{"formula": "Al2AsSb", "sg": "P-4m2", "xc": "MACE-MPA-0 (machine-learned potential)", "V/N [Å³/atom]": 26.4}